{"formula": "ordered In₀.₇₅Ga₀.₂₅SbSeTe₂", "sg": "Pm, No. 6", "xc": "rev-vdW-DF2", "mean In–neighbor distance (6 nearest neighbors) [Å]": 2.963, "mean Ga–neighbor distance (6 nearest neighbors) [Å]": 2.965}
{"formula": "Sc₃In₃Sb₂Te₄", "sg": "P1̄, No. 2", "xc": "r2SCAN meta-GGA", "mean In–neighbor distance (6 nearest neighbors) [Å]": 3.189}